Simulation summary

When CdSrBaSb₂ in Cm is calculated with DFT (PBEsol), the longitudinal speed of sound in a polycrystal is 3.227 km/s, the transverse speed of sound in a polycrystal is 1.819 km/s and the elastic Debye temperature is 184.8 K.
When ZnMg₂C₃N₆ in C2/m is calculated with DFT (PBEsol), the longitudinal speed of sound in a polycrystal is 6.933 km/s, the transverse speed of sound in a polycrystal is 3.021 km/s and the elastic Debye temperature is 460.5 K.
When rock salt lanthanum phosphide is calculated with r2SCAN meta-GGA, the longitudinal speed of sound in a polycrystal is 5.269 km/s, the transverse speed of sound in a polycrystal is 3.079 km/s and the elastic Debye temperature is 335.2 K.
We ran SevenNet-0 (machine-learned potential) on Rb₃OI in Pm3̄m and found that its longitudinal speed of sound in a polycrystal is 2.523 km/s, its transverse speed of sound in a polycrystal is 1.460 km/s and its elastic Debye temperature is 146.3 K.
When SnFeMn₂ in F4̄3m is calculated with PET-OMat-S (machine-learned potential), the longitudinal speed of sound in a polycrystal is 4.621 km/s, the transverse speed of sound in a polycrystal is 2.488 km/s and the elastic Debye temperature is 347.0 K.
When Zn₃MgSi₄As₈ in P1 is calculated with DFT (PBEsol), the longitudinal speed of sound in a polycrystal is 5.240 km/s, the transverse speed of sound in a polycrystal is 2.924 km/s and the elastic Debye temperature is 346.9 K.
When Ag₂Y₂Te₃Se in Cm is calculated with DFT (PBEsol), the longitudinal speed of sound in a polycrystal is 3.485 km/s, the transverse speed of sound in a polycrystal is 1.894 km/s and the elastic Debye temperature is 209.8 K.
We ran PET-MAD-S 1.6 (machine-learned potential) on HgRb₂Se in Fm3̄m and found that its longitudinal speed of sound in a polycrystal is 2.230 km/s, its transverse speed of sound in a polycrystal is 1.243 km/s and its elastic Debye temperature is 125.4 K.
We ran WC on BeCsAs in P6₃/mmc and found that its longitudinal speed of sound in a polycrystal is 4.092 km/s, its transverse speed of sound in a polycrystal is 2.496 km/s and its elastic Debye temperature is 278.1 K.
We ran EAM (force field) on AlAg₇ in Fm3̄m and found that its longitudinal speed of sound in a polycrystal is 3.815 km/s, its transverse speed of sound in a polycrystal is 1.778 km/s and its elastic Debye temperature is 232.1 K.
We ran GFN1-xTB (tight binding) on InAl₃P₃Sb in Pmm2 and found that its longitudinal speed of sound in a polycrystal is 5.396 km/s, its transverse speed of sound in a polycrystal is 2.723 km/s and its elastic Debye temperature is 319.2 K.
We ran HSE06 hybrid DFT on GaAlY₆N₂ in Fm3̄m and found that its longitudinal speed of sound in a polycrystal is 6.130 km/s, its transverse speed of sound in a polycrystal is 3.785 km/s and its elastic Debye temperature is 447.8 K.
When Mg₃GeO in Pm3̄m is calculated with DFT (PBEsol), the longitudinal speed of sound in a polycrystal is 6.685 km/s, the transverse speed of sound in a polycrystal is 4.093 km/s and the elastic Debye temperature is 546.7 K.
When NbHf₂TiC₂ in Pm is calculated with DFT (PBEsol), the longitudinal speed of sound in a polycrystal is 5.048 km/s, the transverse speed of sound in a polycrystal is 2.591 km/s and the elastic Debye temperature is 353.1 K.
When Mg₈SeSTe₆ in Pm is calculated with DFT (PBEsol), the longitudinal speed of sound in a polycrystal is 3.934 km/s, the transverse speed of sound in a polycrystal is 1.832 km/s and the elastic Debye temperature is 195.9 K.
We ran HISS on La₃Ca₃As₂PS₃ in Cm and found that its longitudinal speed of sound in a polycrystal is 5.227 km/s, its transverse speed of sound in a polycrystal is 3.086 km/s and its elastic Debye temperature is 341.3 K.
When cubic nickel diphosphide is calculated with r2SCAN meta-GGA, the longitudinal speed of sound in a polycrystal is 7.905 km/s, the transverse speed of sound in a polycrystal is 4.842 km/s and the elastic Debye temperature is 670.3 K.
We ran HSE06 hybrid DFT on AlMo₆Ge in Pm3̄ and found that its longitudinal speed of sound in a polycrystal is 6.858 km/s, its transverse speed of sound in a polycrystal is 3.862 km/s and its elastic Debye temperature is 520.3 K.
When Mg₄Te₃O in P4̄3m is calculated with DFT (PBEsol), the longitudinal speed of sound in a polycrystal is 4.111 km/s, the transverse speed of sound in a polycrystal is 1.874 km/s and the elastic Debye temperature is 212.2 K.
We ran HSE06 hybrid DFT on La₃ZnO in Pm3̄m and found that its longitudinal speed of sound in a polycrystal is 4.143 km/s, its transverse speed of sound in a polycrystal is 2.349 km/s and its elastic Debye temperature is 264.2 K.
When Si3GeC4 in P-43m is calculated with r2SCAN meta-GGA, the longitudinal speed of sound in a polycrystal is 10.93 km/s, the transverse speed of sound in a polycrystal is 6.957 km/s and the elastic Debye temperature is 1033 K.
When NiZrSi in Imma is calculated with DFT (PBEsol), the longitudinal speed of sound in a polycrystal is 6.754 km/s, the transverse speed of sound in a polycrystal is 3.849 km/s and the elastic Debye temperature is 527.6 K.
When Zr₃HfY₄Sb₄ in C2/m is calculated with DFT (PBEsol), the longitudinal speed of sound in a polycrystal is 4.498 km/s, the transverse speed of sound in a polycrystal is 2.481 km/s and the elastic Debye temperature is 284.2 K.
When Al₃BSb₂As₂ in Amm2 is calculated with SevenNet-0 (machine-learned potential), the longitudinal speed of sound in a polycrystal is 5.015 km/s, the transverse speed of sound in a polycrystal is 2.498 km/s and the elastic Debye temperature is 291.3 K.
When Mg3ZnSi2 in Pn-3m is calculated with HISS, the longitudinal speed of sound in a polycrystal is 6.821 km/s, the transverse speed of sound in a polycrystal is 4.177 km/s and the elastic Debye temperature is 504.8 K.
We ran DFT (PBEsol) on Ca2SiSe2S2 in Cc and found that its longitudinal speed of sound in a polycrystal is 4.452 km/s, its transverse speed of sound in a polycrystal is 2.469 km/s and its elastic Debye temperature is 285.3 K.
We ran PET-OMat-S (machine-learned potential) on Al₄GaInP₂Sb₄ in Cm and found that its longitudinal speed of sound in a polycrystal is 4.750 km/s, its transverse speed of sound in a polycrystal is 2.700 km/s and its elastic Debye temperature is 295.4 K.
We ran HSE06 hybrid DFT on TaMo2N3 in R32 and found that its longitudinal speed of sound in a polycrystal is 7.663 km/s, its transverse speed of sound in a polycrystal is 4.312 km/s and its elastic Debye temperature is 659.9 K.
We ran PET-OMAD-S (machine-learned potential) on MgYPd2 in Fm-3m and found that its longitudinal speed of sound in a polycrystal is 4.151 km/s, its transverse speed of sound in a polycrystal is 1.827 km/s and its elastic Debye temperature is 232.5 K.
We ran SevenNet-0+D3(BJ) (machine-learned potential) on Ca₆GeO₈ in Fm3̄m and found that its longitudinal speed of sound in a polycrystal is 7.363 km/s, its transverse speed of sound in a polycrystal is 4.242 km/s and its elastic Debye temperature is 583.7 K.
When NiPdFe in I4mm is calculated with r2SCAN meta-GGA, the longitudinal speed of sound in a polycrystal is 5.343 km/s, the transverse speed of sound in a polycrystal is 2.622 km/s and the elastic Debye temperature is 376.7 K.
We ran r2SCAN meta-GGA on Sc4Ru3Ir in Im-3m and found that its longitudinal speed of sound in a polycrystal is 5.417 km/s, its transverse speed of sound in a polycrystal is 2.830 km/s and its elastic Debye temperature is 370.9 K.